Relaxed structures from a DFT study of these cases:
- an N dangling bond (backed by two Si) with added H near the interface of Si3N4 on Si(001)
- an N dangling bond (backed by two Si) near the interface of Si3N4 on Si(001)

They can include metastable forms and reference structures, such as a clean host or a free molecule. Learned potentials proposed many of the starting structures, and made any amorphous part.

A periodic cell (H17N72Si163, charge -1), relaxed in r2SCAN:
252
Lattice="11.5491 0 0 0 11.5491 0 0.5542 0.4135 28.1478" pbc="T T T"
N 6.864 3.527 0.03
Si 6.565 8.944 0.035
N 11.406 5.024 0.092
N 6.562 10.633 0.122
H 0.113 5.987 0.272
N 4.039 3.933 0.465
N 4.16 0.217 0.569
Si 9.716 0.457 0.795
Si 9.924 4.556 0.975
Si 9.721 8.468 0.969
Si 2.481 3.457 1.143
Si 5.642 3.796 1.214
Si 2.551 11.517 1.234
Si 2.816 7.724 1.327
Si 5.648 11.41 1.409
Si 5.212 7.832 1.541
Si 9.967 2.368 2.217
Si 2.125 5.663 2.345
Si 9.77 6.388 2.373
Si 5.884 5.807 2.508
Si 9.632 10.205 2.482
Si 5.991 1.914 2.576
Si 2.164 9.637 2.575
Si 2.267 1.803 2.703
Si 5.715 9.675 2.928
Si 8.034 2.162 3.726
Si 0.183 6.055 3.702
Si 0.2 2.147 3.789
Si 7.873 6.051 3.771
Si 0.099 9.883 3.768
Si 3.966 5.772 3.889
Si 7.823 9.849 3.951
Si 4.144 1.93 4.056
Si 3.84 9.734 4.22
Si 0.18 4.108 5.113
Si 7.926 4.079 5.118
Si 0.164 7.926 5.144
Si 0.162 0.223 5.197
Si 7.889 0.269 5.227
Si 7.849 7.887 5.241
Si 4.044 3.927 5.304
Si 3.946 7.701 5.321
Si 4.002 0.122 5.496
Si 9.824 4.06 6.52
Si 9.805 0.179 6.603
Si 2.059 4.032 6.568
Si 6.016 4.032 6.565
Si 2.018 7.847 6.617
Si 5.927 7.84 6.603
Si 9.804 7.862 6.554
Si 2.01 0.202 6.693
Si 6.009 0.186 6.689
Si 9.805 2.151 7.919
Si 9.805 5.953 7.938
Si 5.972 2.148 7.985
Si 2.034 2.154 7.991
Si 2.048 5.933 7.965
Si 5.963 5.933 7.964
Si 2.062 9.768 7.981
Si 5.967 9.757 7.98
Si 9.8 9.769 7.956
Si 4.003 2.156 9.302
Si 7.904 2.15 9.323
Si 11.701 5.937 9.34
Si 4.003 5.96 9.292
Si 7.882 5.952 9.318
Si 7.879 9.741 9.347
Si 4.014 9.776 9.313
Si 11.678 2.15 9.353
Si 11.709 9.747 9.358
Si 4.012 0.187 10.604
Si 7.884 0.184 10.612
Si 11.708 0.176 10.633
Si 3.992 4.074 10.687
Si 7.875 4.069 10.72
Si 11.698 4.064 10.741
Si 4.01 7.849 10.708
Si 7.865 7.822 10.749
Si 11.72 7.82 10.755
Si 5.943 0.222 11.935
Si 2.096 0.203 11.964
Si 5.91 4.088 12.049
Si 9.791 11.671 11.977
Si 2.092 4.087 12.088
Si 9.787 4.073 12.103
Si 2.113 7.837 12.13
Si 5.912 7.835 12.113
Si 9.79 7.787 12.119
Si 2.127 2.114 13.342
Si 5.873 2.131 13.319
Si 9.789 2.058 13.278
Si 2.08 9.859 13.347
Si 5.968 9.873 13.299
Si 9.787 9.76 13.369
Si 2.13 5.93 13.6
Si 5.877 5.915 13.568
Si 9.789 5.922 13.607
Si 7.839 2.005 14.548
Si 11.718 2.022 14.596
Si 4.044 10.02 14.607
Si 7.859 9.738 14.698
Si 11.706 9.781 14.722
Si 4 2.202 14.775
Si 7.801 5.864 14.943
Si 11.756 5.936 14.993
Si 4.012 5.933 15.108
Si 4.159 8.199 15.989
Si 7.818 11.71 15.957
Si 11.64 11.728 16.031
Si 4.028 0.316 16.127
Si 7.861 3.744 16.077
Si 11.715 3.795 16.095
Si 7.743 7.882 16.185
Si 11.844 7.987 16.262
Si 3.998 3.809 16.559
H 9.614 9.791 17.128
Si 9.674 0.674 17.28
Si 9.795 3.15 17.278
Si 9.735 8.303 17.312
Si 2.388 8.68 17.389
Si 2.01 11.793 17.386
Si 5.903 8.616 17.548
Si 6.007 11.642 17.453
Si 6.17 3.201 17.643
Si 1.817 3.316 17.723
N 5.95 10.148 18.195
N 2.137 10.253 18.248
N 1.642 1.65 18.473
N 6.274 1.558 18.457
N 2.775 7.437 18.557
H 6.359 6.625 18.723
N 5.664 7.367 18.751
N 9.814 3.997 18.87
N 6.656 4.336 18.939
N 1.344 4.532 18.933
H 11.582 7.188 18.907
N 4.024 5.102 19.441
Si 4.192 6.838 19.409
N 11.161 9.897 19.405
Si 9.948 11.159 19.396
Si 1.357 7.341 19.538
Si 9.846 8.724 19.621
Si 8.232 4.067 19.664
Si 11.341 4.251 19.751
Si 1.266 10.155 19.773
Si 0.803 1.374 20.037
N 10.694 0.878 20.216
Si 6.424 1.683 20.206
Si 5.382 4.308 20.185
N 8.821 10.091 20.171
Si 2.475 4.901 20.261
H 10.069 1.659 20.378
N 7.836 2.618 20.609
N 1.636 8.741 20.554
N 5.12 2.714 20.705
N 0.525 2.931 20.654
N 1.741 6.337 20.818
H 6.249 8.877 20.829
N 1.612 11.541 20.797
H 4.023 10.246 20.863
N 9.326 7.761 20.995
N 8.403 5.046 21.082
N 4.154 7.17 21.191
N 10.96 5.064 21.268
N 6.005 0.575 21.512
Si 2.582 7.725 21.527
H 6.505 5.826 21.587
Si 8.375 9.229 21.599
N 5.793 5.11 21.666
Si 9.604 6.149 21.674
N 6.648 9.236 21.7
N 3.093 4.38 21.816
N 4.006 10.398 21.875
Si 11.26 3.485 22.036
Si 8.309 3.585 21.984
Si 4.899 1.801 22.152
Si 4.292 5.709 22.206
Si 2.671 11.474 22.214
Si 5.723 10.575 22.269
N 3.184 1.577 22.364
N 9.796 2.773 22.378
H 11.599 8.744 22.466
Si 2.514 3.107 22.829
H 11.031 11.565 22.796
N 11.318 7.974 23.062
N 2.419 8.078 23.116
N 0.829 3.039 23.214
N 8.966 9.527 23.25
N 9.299 6.408 23.418
N 8 3.8 23.702
N 5.45 2.03 23.819
Si 9.824 8.076 23.831
N 2.112 10.839 23.801
N 10.901 11.517 23.807
N 8.234 0.936 23.858
Si 9.115 2.408 23.895
N 4.225 5.943 23.917
Si 1.116 7.431 23.936
N 6.067 10.812 23.991
N 1.364 5.787 24.094
H 4.449 7.925 24.222
Si 9.238 11.071 24.177
Si 2.681 9.248 24.311
Si 6.596 0.873 24.434
N 3.087 3.524 24.375
H 0.598 5.271 24.514
Si 8.398 5.318 24.47
Si 2.832 5.199 24.741
N 4.312 8.816 24.691
Si 11.992 2.739 24.834
Si 0.811 11.534 24.765
N 7.049 6.292 24.887
Si 5.5 5.635 25.015
N 10.284 2.504 25.069
Si 4.473 2.791 25.065
N 1.421 8.432 25.333
Si 5.568 9.766 25.274
N 1.3 1.481 25.531
N 10.11 8.385 25.561
N 5.245 4.134 25.793
N 11.951 4.078 25.901
N 8.824 10.831 25.86
N 9.117 4.876 26.009
N 11.898 10.711 26.142
N 6.584 0.997 26.183
Si 10.311 3.716 26.245
N 3.932 1.726 26.313
N 6.994 8.833 26.282
Si 11.674 9.032 26.26
Si 6.776 7.069 26.441
Si 8.832 9.217 26.354
N 2.819 5.333 26.486
N 4.76 10.571 26.515
N 5.2 6.515 26.571
Si 2.313 1.713 26.934
Si 5.044 0.626 26.994
H 4.042 10.03 26.978
Si 8.009 11.931 27.027
Si 4.447 5.059 27.069
Si 1.421 4.571 27.155
H 10.266 3.254 27.631
Si 8.588 5.077 27.676
N 7.797 6.577 27.689
Si 12.003 11.075 27.819
N 9.034 1.326 27.901
N 2.061 3.177 27.936
H 2.986 8.32 28.044
N 11.609 9.248 28.029
N 2.042 11.88 27.992
H 7.756 2.972 28.123
H 8.392 7.307 28.072
N 8.848 8.996 28.065

A periodic cell (H17N72Si163, charge +1), relaxed in r2SCAN:
252
Lattice="11.5491 0 0 0 11.5491 0 0.5542 0.4135 28.1478" pbc="T T T"
N 6.864 3.539 0.025
Si 6.566 8.962 0.041
N 11.406 5.039 0.091
N 6.558 10.651 0.118
H 0.104 6.006 0.268
N 4.041 3.945 0.462
N 4.159 0.236 0.572
Si 9.717 0.466 0.8
Si 9.927 4.562 0.975
Si 9.722 8.478 0.969
Si 2.483 3.467 1.143
Si 5.644 3.804 1.211
Si 2.551 11.526 1.234
Si 2.814 7.724 1.32
Si 5.647 11.421 1.411
Si 5.211 7.835 1.536
Si 9.969 2.372 2.218
Si 2.125 5.663 2.34
Si 9.769 6.393 2.373
Si 5.886 5.811 2.504
Si 9.631 10.207 2.487
Si 5.993 1.919 2.573
Si 2.163 9.636 2.568
Si 2.267 1.808 2.701
Si 5.716 9.676 2.925
Si 8.036 2.152 3.72
Si 0.182 6.046 3.697
Si 0.201 2.138 3.786
Si 7.873 6.042 3.767
Si 0.099 9.871 3.766
Si 3.966 5.764 3.882
Si 7.824 9.834 3.952
Si 4.146 1.921 4.05
Si 3.837 9.724 4.215
Si 0.178 4.097 5.105
Si 7.922 4.067 5.109
Si 0.166 7.911 5.142
Si 0.163 0.211 5.19
Si 7.889 0.257 5.22
Si 7.853 7.87 5.245
Si 4.043 3.916 5.293
Si 3.947 7.688 5.314
Si 4 0.111 5.488
Si 9.819 4.034 6.505
Si 9.804 0.156 6.593
Si 2.06 4.014 6.555
Si 6.014 4.012 6.554
Si 2.02 7.827 6.612
Si 5.927 7.816 6.598
Si 9.811 7.829 6.559
Si 2.008 0.187 6.685
Si 6.008 0.167 6.679
Si 9.797 2.126 7.905
Si 9.811 5.906 7.939
Si 9.803 9.744 7.946
Si 2.03 2.139 7.98
Si 5.967 2.127 7.973
Si 2.055 5.907 7.956
Si 5.962 5.905 7.957
Si 2.063 9.749 7.969
Si 5.967 9.735 7.968
Si 3.998 2.129 9.289
Si 7.898 2.122 9.31
Si 11.669 2.127 9.335
Si 4.006 5.92 9.288
Si 7.881 5.909 9.31
Si 11.716 5.875 9.338
Si 4.015 9.747 9.298
Si 7.879 9.71 9.332
Si 11.713 9.717 9.345
Si 4.006 0.158 10.586
Si 11.707 0.157 10.609
Si 7.882 11.703 10.593
Si 3.997 4.031 10.689
Si 7.873 4.027 10.72
Si 4.002 7.816 10.687
Si 7.864 7.783 10.725
Si 11.707 7.771 10.718
Si 11.724 4.005 10.764
Si 5.939 0.187 11.911
Si 2.091 11.707 11.945
Si 9.793 11.664 11.95
Si 2.132 3.97 12.132
Si 5.908 4.036 12.06
Si 9.789 4.071 12.097
Si 2.089 7.752 12.085
Si 5.91 7.781 12.081
Si 9.787 7.761 12.091
Si 9.857 2.052 13.249
Si 5.945 9.827 13.248
Si 5.913 2.064 13.334
Si 9.78 9.746 13.321
Si 1.98 9.783 13.262
Si 2.231 1.977 13.435
Si 2.091 5.851 13.572
Si 5.858 5.876 13.556
Si 9.764 5.925 13.607
Si 7.909 2.087 14.51
Si 3.955 9.83 14.453
Si 11.767 2.004 14.598
Si 7.843 9.743 14.629
Si 11.664 9.745 14.712
Si 4.17 1.961 14.941
Si 7.763 5.916 14.948
Si 11.73 5.901 14.984
Si 3.966 5.768 15.058
Si 8.054 11.741 15.833
Si 3.891 8.03 15.862
Si 11.676 11.706 16.007
Si 7.905 3.799 16.073
Si 11.752 3.777 16.097
Si 7.64 7.98 16.176
Si 4.021 11.392 16.211
Si 11.725 7.948 16.252
Si 4.017 3.716 16.592
H 9.599 9.82 17.147
Si 5.595 8.736 17.235
Si 9.771 0.709 17.324
Si 9.83 3.182 17.288
Si 9.636 8.328 17.333
N 5.296 10.546 17.32
Si 6.383 0.3 17.362
Si 2.223 8.635 17.386
Si 1.986 11.737 17.428
Si 6.213 3.316 17.63
Si 1.833 3.283 17.746
N 2.037 10.201 18.271
N 6.342 1.61 18.442
N 1.637 1.612 18.483
N 2.677 7.415 18.535
N 5.445 7.883 18.749
N 9.847 4.031 18.866
N 6.699 4.391 18.935
N 1.392 4.516 18.943
H 11.517 7.157 18.986
H 6.286 7.875 19.315
N 4.082 5.207 19.411
Si 4.147 6.962 19.398
Si 9.91 11.162 19.447
N 11.097 9.888 19.475
Si 1.309 7.329 19.585
Si 9.775 8.732 19.634
Si 8.268 4.108 19.666
Si 11.373 4.264 19.763
Si 1.21 10.141 19.823
Si 0.787 1.367 20.063
N 8.714 10.105 20.148
N 10.669 0.883 20.241
Si 6.448 1.733 20.231
Si 5.417 4.377 20.171
Si 2.536 4.93 20.241
H 10.056 1.666 20.445
N 7.865 2.646 20.593
N 1.604 8.73 20.58
N 5.14 2.763 20.673
N 0.517 2.93 20.652
N 1.781 6.335 20.837
N 1.587 11.534 20.816
H 4.012 10.273 20.87
N 9.266 7.773 20.995
N 8.424 5.066 21.089
N 4.183 7.231 21.186
N 10.979 5.086 21.266
H 6.002 8.51 21.382
N 6.002 0.598 21.488
Si 2.59 7.746 21.546
H 6.575 5.823 21.633
Si 8.324 9.226 21.621
N 5.815 5.155 21.662
Si 9.619 6.169 21.694
N 3.146 4.391 21.786
N 6.601 9.241 21.762
N 3.997 10.425 21.88
Si 11.268 3.502 22.042
Si 8.33 3.605 21.991
Si 4.897 1.841 22.139
Si 4.313 5.734 22.213
Si 2.663 11.496 22.235
N 3.183 1.605 22.33
Si 5.7 10.611 22.296
N 9.806 2.784 22.374
H 11.604 8.794 22.505
Si 2.525 3.137 22.819
H 11.035 11.571 22.8
N 11.315 7.984 23.043
N 2.425 8.098 23.128
N 0.844 3.065 23.208
N 8.972 9.553 23.235
N 9.307 6.428 23.424
N 8.011 3.821 23.697
N 5.451 2.065 23.799
Si 9.829 8.1 23.837
N 2.111 10.862 23.808
N 10.901 11.533 23.809
N 8.232 0.96 23.851
Si 9.123 2.425 23.9
N 4.234 5.969 23.913
Si 1.113 7.449 23.938
N 6.046 10.864 24.004
N 1.371 5.806 24.083
Si 9.236 11.096 24.181
H 4.443 7.933 24.259
Si 2.681 9.269 24.327
Si 6.596 0.913 24.444
N 3.096 3.552 24.36
H 0.611 5.289 24.518
Si 8.403 5.336 24.481
Si 2.837 5.223 24.744
N 4.317 8.845 24.69
Si 12.004 2.764 24.833
Si 0.806 11.558 24.776
N 7.056 6.314 24.881
Si 5.508 5.655 25.02
N 10.297 2.525 25.063
Si 4.475 2.815 25.062
N 1.413 8.453 25.33
Si 5.57 9.794 25.286
N 1.307 1.503 25.527
N 10.107 8.414 25.556
N 5.249 4.154 25.788
N 11.959 4.105 25.894
N 8.815 10.854 25.855
N 9.121 4.888 26.01
N 11.893 10.732 26.148
N 6.586 1.035 26.187
Si 10.321 3.733 26.247
N 3.934 1.749 26.306
N 6.993 8.855 26.276
Si 11.671 9.054 26.267
Si 6.781 7.091 26.442
Si 8.827 9.241 26.355
N 2.824 5.353 26.483
N 4.758 10.6 26.52
N 5.205 6.533 26.568
Si 2.315 1.73 26.937
Si 8.008 0.406 27.031
Si 5.045 0.654 26.999
H 4.061 10.052 27.006
Si 4.451 5.076 27.07
Si 1.425 4.591 27.157
H 10.284 3.26 27.628
Si 8.588 5.09 27.679
N 7.803 6.594 27.685
Si 12.004 11.09 27.828
N 9.042 1.341 27.902
N 2.063 3.194 27.933
H 2.986 8.319 28.037
N 11.61 9.26 28.031
N 2.044 11.896 27.99
H 7.76 2.985 28.118
H 8.396 7.321 28.074
N 8.849 9.015 28.064

A periodic cell (H17N72Si163, charge +1), relaxed in r2SCAN:
252
Lattice="11.5491 0 0 0 11.5491 0 0.5542 0.4135 28.1478" pbc="T T T"
N 6.865 3.536 0.03
Si 6.573 8.958 0.045
N 11.408 5.039 0.091
N 6.563 10.647 0.126
H 0.103 6.006 0.269
N 4.043 3.945 0.463
N 4.16 0.235 0.571
Si 9.72 0.464 0.807
Si 9.929 4.558 0.974
Si 9.729 8.476 0.971
Si 2.484 3.469 1.143
Si 5.644 3.801 1.214
Si 2.552 11.527 1.234
Si 2.813 7.722 1.321
Si 5.644 11.416 1.414
Si 5.211 7.831 1.536
Si 9.968 2.37 2.222
Si 2.122 5.661 2.343
Si 9.768 6.388 2.374
Si 5.882 5.807 2.51
Si 9.63 10.203 2.491
Si 5.99 1.916 2.578
Si 2.16 9.634 2.568
Si 2.265 1.808 2.701
Si 5.706 9.67 2.929
Si 8.033 2.151 3.725
Si 0.179 6.041 3.701
Si 0.199 2.135 3.791
Si 7.87 6.04 3.77
Si 0.097 9.867 3.771
Si 3.96 5.759 3.888
Si 7.816 9.833 3.951
Si 4.141 1.916 4.055
Si 3.828 9.713 4.222
Si 0.173 4.093 5.112
Si 7.918 4.065 5.115
Si 0.157 7.905 5.148
Si 0.157 0.206 5.194
Si 7.881 0.254 5.223
Si 7.838 7.869 5.243
Si 4.037 3.91 5.3
Si 3.93 7.677 5.329
Si 3.992 0.103 5.491
Si 9.814 4.037 6.515
Si 9.796 0.156 6.596
Si 2.053 4.003 6.563
Si 6.008 4.007 6.56
Si 2 7.808 6.633
Si 5.915 7.809 6.604
Si 9.794 7.835 6.555
Si 2 0.175 6.69
Si 5.999 0.16 6.682
Si 9.792 2.126 7.911
Si 9.79 5.92 7.938
Si 9.786 9.745 7.948
Si 2.023 2.125 7.986
Si 5.96 2.119 7.977
Si 2.029 5.881 7.982
Si 5.948 5.898 7.965
Si 2.045 9.739 7.979
Si 5.952 9.728 7.971
Si 3.991 2.118 9.294
Si 7.891 2.116 9.313
Si 11.665 2.115 9.342
Si 3.992 5.908 9.3
Si 7.867 5.906 9.319
Si 3.998 9.737 9.303
Si 7.863 9.707 9.335
Si 11.671 5.87 9.356
Si 11.69 9.713 9.354
Si 3.994 11.696 10.591
Si 7.868 11.698 10.597
Si 11.686 11.699 10.624
Si 3.975 4.017 10.699
Si 7.851 4.019 10.726
Si 3.993 7.808 10.695
Si 7.855 7.783 10.732
Si 11.711 7.773 10.732
Si 11.645 3.989 10.777
Si 2.077 0.18 11.946
Si 5.928 0.181 11.916
Si 9.768 11.623 11.967
Si 5.897 4.024 12.066
Si 2.063 4.058 12.086
Si 9.787 7.707 12.084
Si 2.096 7.803 12.116
Si 5.899 7.783 12.089
Si 9.717 3.947 12.165
Si 2.059 2.084 13.33
Si 5.837 2.056 13.346
Si 9.832 9.69 13.305
Si 2.058 9.836 13.319
Si 5.978 9.825 13.263
Si 9.658 1.911 13.397
Si 9.79 5.849 13.584
Si 2.109 5.908 13.595
Si 5.861 5.871 13.552
Si 4.042 10.008 14.543
Si 11.659 1.978 14.605
Si 7.908 9.551 14.592
Si 3.941 2.267 14.749
Si 11.702 9.739 14.715
Si 7.666 1.738 14.75
Si 7.802 5.724 14.885
Si 11.741 5.894 14.992
Si 4.003 5.936 15.095
Si 3.844 0.336 16.018
Si 4.12 8.227 15.96
Si 11.575 11.683 16.024
Si 7.857 3.641 16.074
Si 11.706 3.757 16.095
Si 7.846 7.723 16.111
Si 7.841 11.221 16.196
Si 11.846 7.954 16.255
Si 3.973 3.863 16.561
H 9.581 9.737 17.118
Si 9.65 0.633 17.347
Si 9.793 3.124 17.297
Si 9.759 8.255 17.338
Si 6.028 8.666 17.268
Si 1.911 0.255 17.398
Si 5.681 0.333 17.443
Si 2.365 8.708 17.387
N 6.561 10.43 17.352
Si 6.151 3.336 17.63
Si 1.812 3.331 17.73
N 2.127 10.28 18.253
N 6.216 1.622 18.428
N 1.613 1.66 18.468
N 2.794 7.481 18.54
N 5.637 7.839 18.783
N 9.842 4.019 18.854
N 6.688 4.394 18.935
N 1.39 4.561 18.935
H 11.619 7.216 18.917
H 6.473 7.593 19.309
N 4.106 5.23 19.41
Si 4.243 6.989 19.399
N 11.159 9.897 19.442
Si 9.953 11.16 19.455
Si 1.391 7.379 19.551
Si 9.84 8.729 19.644
Si 8.265 4.107 19.65
Si 11.374 4.282 19.752
Si 1.268 10.182 19.8
Si 0.799 1.394 20.061
Si 6.446 1.738 20.223
Si 5.424 4.388 20.186
Si 2.546 4.971 20.232
N 8.792 10.092 20.169
N 10.695 0.886 20.254
H 10.069 1.659 20.456
N 7.873 2.64 20.57
N 0.529 2.955 20.642
N 1.681 8.777 20.553
N 5.152 2.778 20.691
N 1.795 6.378 20.82
N 1.622 11.569 20.805
H 4.016 10.261 20.891
N 9.3 7.77 20.997
H 6.136 8.76 21.031
N 8.43 5.064 21.075
N 4.212 7.247 21.185
N 10.986 5.099 21.258
N 6.005 0.607 21.484
Si 2.624 7.774 21.537
H 6.578 5.848 21.641
Si 8.369 9.239 21.627
N 5.83 5.168 21.672
Si 9.626 6.168 21.689
N 3.15 4.419 21.778
N 6.642 9.262 21.756
N 4.016 10.436 21.896
Si 11.277 3.514 22.033
Si 8.338 3.602 21.975
Si 4.911 1.849 22.147
Si 4.328 5.758 22.213
Si 2.68 11.514 22.237
N 3.198 1.622 22.335
Si 5.727 10.618 22.303
N 9.816 2.786 22.36
H 11.608 8.818 22.525
Si 2.537 3.157 22.81
H 11.039 11.582 22.8
N 11.327 7.994 23.046
N 2.438 8.112 23.12
N 0.854 3.078 23.199
N 8.983 9.549 23.25
N 9.32 6.424 23.422
N 8.02 3.82 23.684
N 5.464 2.062 23.808
Si 9.842 8.095 23.843
N 2.121 10.873 23.807
N 10.91 11.535 23.81
N 8.245 0.962 23.853
Si 9.135 2.428 23.889
N 4.242 5.98 23.915
Si 1.129 7.459 23.932
N 6.074 10.859 24.007
N 1.383 5.816 24.079
H 4.461 7.949 24.239
Si 9.248 11.097 24.188
Si 2.695 9.28 24.324
N 3.108 3.562 24.354
Si 6.612 0.914 24.451
H 0.62 5.303 24.514
Si 8.409 5.333 24.476
Si 2.847 5.232 24.743
N 4.329 8.849 24.69
Si 12.017 2.775 24.825
Si 0.815 11.564 24.776
N 7.065 6.314 24.881
Si 5.515 5.66 25.02
N 10.31 2.533 25.05
Si 4.481 2.819 25.062
N 1.427 8.463 25.326
Si 5.584 9.793 25.288
N 1.313 1.511 25.524
N 10.119 8.411 25.562
N 5.254 4.158 25.788
N 11.966 4.114 25.887
N 8.824 10.854 25.861
N 9.121 4.88 26.008
N 11.901 10.737 26.148
N 6.594 1.034 26.193
Si 10.329 3.733 26.242
N 3.939 1.753 26.306
N 7.002 8.854 26.279
Si 11.683 9.057 26.266
Si 6.791 7.09 26.443
Si 8.837 9.24 26.359
N 2.83 5.357 26.483
N 4.766 10.602 26.517
N 5.214 6.535 26.57
Si 2.319 1.735 26.936
Si 8.013 0.403 27.039
Si 5.049 0.657 26.999
H 4.065 10.054 26.998
Si 4.457 5.079 27.071
Si 1.43 4.596 27.155
H 10.297 3.253 27.62
Si 8.591 5.084 27.678
N 7.812 6.591 27.686
Si 12.008 11.093 27.828
N 9.046 1.341 27.908
N 2.065 3.198 27.932
H 2.985 8.313 28.037
N 11.617 9.263 28.031
N 2.047 11.9 27.988
H 7.761 2.982 28.124
H 8.407 7.316 28.075
N 8.855 9.013 28.067
